Computed values

When the band of the antisymmetric Hf-Cl stretch of Cl bonded to Hf (one mode per cell) at the reacting site after the step O-H* + O-HfCl3* → (O)2HfCl2* + HCl (earlier: HfCl4 binds at O-H and loses Cl as HCl) on 2×1-reconstructed (100) face of silicon with each row consisting of identically oriented OH–Si–Si–H dimers (slab model with a cell area of 1.2 nm²) is calculated with PBEsol (remark: the product may have lower forms), the harmonic vibrational wavenumber ν̃ is 385 cm^-1.

When the band of the Mo-Cl stretch of Cl bonded to Mo (one mode per cell) at the reacting site after the step MoO2Cl2 → MoO2Cl* + Cl* on pristine Cu(100) slab (slab model with a cell area of 1.0 nm²) is calculated with r²SCAN+rVV10 (remark: such values missed their lab check in r2SCAN+rVV10; the product may have lower forms), the harmonic vibrational wavenumber ν̃ is 413 cm^-1.

We ran RPBE at r²SCAN's lattice on Mg on Al's site next to N on O's site in rhombohedral LaAlO3 in R-3c (charge +2, C1 symmetry, local vibrational mode: the highest of 2 found about its light atoms) (remark: its lab check passed, but had no case like this) and found that its ω$_{harm}$ is 886 cm^-1.

We ran rev-vdW-DF2 on the band of the bend of OH bonded to two Hf (the lower in wavenumber of 2 such; one mode per cell) at the reacting site before the step O-H* + AlEt3 → O-AlEt2* + C2H6 on hydroxylated monoclinic HfO$_2$($\bar{1}$11) with terminal and bridging OH densities of 2.3 and 2.3 nm⁻² respectively (slab model with a cell area of 1.3 nm²) (remark: such values missed their lab check in r2SCAN+rVV10) and found that its harmonic vibrational wavenumber ν̃ is 947 cm^-1.

When the band of the Si-N stretch of NH bonded to Hf and Si (one mode per cell) at the reacting site after the step N-H* + Hf(NMe2)4 → N-Hf(NMe2)3* + HNMe2 on β-Si$_3$N$_4$(0001) with NH$_2$ and NH coverages of 6.0 and 6.0 nm⁻² (slab model with a cell area of 1.5 nm²) is calculated with PBEsol (remark: such values missed their lab check in r2SCAN+rVV10; the product may have lower forms), the harmonic vibrational wavenumber ν̃ is 869 cm^-1.

We ran rev-vdW-DF2 on the band of the Ir-C stretch of CH3 bonded to Ir (one mode per cell) at the reacting site after the step Pt(MeCp)Me3 → Pt(MeCp)Me2* + Me* on pristine Ir(111) slab (slab model with a cell area of 1.0 nm²) (remark: such values missed their lab check in r2SCAN+rVV10; other bonds also changed, which the equation doesn't show; the product may have lower forms) and found that its harmonic vibrational wavenumber ν̃ is 495 cm^-1.

We ran HSE06 at r²SCAN's lattice on the complex formed by substitutional lithium on the gallium site and substitutional manganese on the gallium site in wurtzite gallium mononitride (charge -2, Cs symmetry, local vibrational mode: the 3rd highest of 8, in a phonon gap) (remark: its lab check passed, but had no case like this) and found that its ω$_{harm}$ is 502 cm^-1.

We ran PBEsol on the band of the antisymmetric deformation of CH3 bonded to C (mixed with the scissor of CH2 bonded to C and N; 3 modes per cell) at the reacting site after the step O-H* + (O)2Hf(NEtMe)2* → (O)3Hf(NEtMe)* + HNEtMe (earlier: Hf(NEtMe)4 binds at O-H and loses NEtMe as HNEtMe, then the grafted group loses NEtMe as HNEtMe to another O-H) on a-SiO$_2$ surface at a coverage of 4.1 OH/nm² (slab model with a cell area of 1.5 nm²) (remark: such values missed their lab check in r2SCAN+rVV10; one small patch, and a learned potential made the glass; the product may have lower forms) and found that its intensity-weighted band center in the harmonic approximation is 1416 cm^-1.

When the complex formed by substitutional aluminum on the silicon site and oxygen in an interstitial position in 4H-carborundum in P6$_3$mc (4H polytype, charge +1, Cs symmetry, local vibrational mode: the 4th highest of 4, an asymmetric Si-O-Al stretch, in a phonon gap) is calculated with r2SCAN (remark: its lab check passed, but had no case like this), the ω$_{harm}$ is 668 cm^-1, the ω$_{harm}$ (¹⁶O→¹⁸O at defect O) is 657 cm^-1 and the harmonic wavenumber for ¹²C → ¹³C isotopic substitution at a site 1.97 Å from the Al atom of the defect is 655 cm^-1.

When a gain peak (mostly the C-C stretch of CH bonded to two C and Ru; the highest in wavenumber of 3 such) in the infrared difference spectrum (after less before, reacting groups only, field normal to the surface, 20 cm-1 line width) of the step RuCp2 → C10H9Ru* + H* (RuCp2 dissociates at a C-H bond of a ring) on pristine Ru(0001) slab (slab model with a cell area of 1.0 nm²) is calculated with r²SCAN+rVV10 (remark: such values missed their lab check in r2SCAN+rVV10; the product may have lower forms), the harmonic vibrational wavenumber ν̃ is 1306 cm^-1.

We ran HSE06 at r²SCAN's lattice on N on As's site next to Si on Ga's site in zinc-blende GaAs in F-43m (charge -1, Cs symmetry, local vibrational mode: the highest of 5, shared by the defect's Si and N) and found that its ω$_{harm}$ (64-site cell, 1 k-point) is 827 cm^-1.

When a loss peak (mostly the symmetric C-H stretch of CH3 bonded to Al) in the infrared difference spectrum (after less before, reacting groups only, field normal to the surface, 20 cm-1 line width) of the step O-H* + O-AlMe2* → (O)2AlMe* + CH4 (earlier: AlMe3 monomer binds at O-H and loses Me as CH4) on a-InGaZnO$_4$ surface at a coverage of 6.9 OH/nm² (slab model with a cell area of 1.2 nm²) is calculated with r²SCAN+rVV10 (remark: such values missed their lab check in r2SCAN+rVV10; one small patch, and a learned potential made the glass; noisy force constants; the product may have lower forms), the harmonic vibrational wavenumber ν̃ is 2985 cm^-1.

We ran PBEsol at r²SCAN's lattice on the complex formed by substitutional antimony on the silicon site and oxygen in an interstitial position in zinc blende SiGe (an ordered alloy, charge -1, Cs symmetry, local vibrational mode: the highest of 8, an asymmetric Si-O-Si stretch) and found that its ω$_{harm}$ (64-site cell, 1 k-point) is 617 cm^-1.

When the band of the antisymmetric Al-O stretch of O bonded to three Al and Hf (mixed with the symmetric Hf-O stretch of O bonded to three Al and Hf; Al-O stretch of O bonded to three Al and Hf; one mode per cell) at the reacting site after the step HfCl4 → HfCl3* + Cl* on clean (0001) face of α-phase Al$_2$O$_3$ (slab model with a cell area of 1.4 nm²) is calculated with PBEsol (remark: such values missed their lab check in r2SCAN+rVV10; other bonds also changed, which the equation doesn't show; the product may have lower forms), the harmonic vibrational wavenumber ν̃ is 778 cm^-1.

When the complex formed by substitutional nitrogen on the oxygen site and substitutional tantalum on the tin site in rutile tin(IV) oxide (charge 0, Cs symmetry, local vibrational mode: the only one) is calculated with PBEsol at r²SCAN's lattice (remark: its lab check passed, but had no case like this), the ω$_{harm}$ is 883 cm^-1.

We ran HSE06 at r²SCAN's lattice on the complex formed by substitutional carbon on the arsenic site and substitutional oxygen on the arsenic site in zinc blende aluminium arsenide in F$\bar{4}$3m (charge 0, Cs symmetry, local vibrational mode: the 2nd highest of 12 found about its light atoms) (remark: further local modes may be missing) and found that its ω$_{harm}$ (64-site cell, 1 k-point) is 615 cm^-1.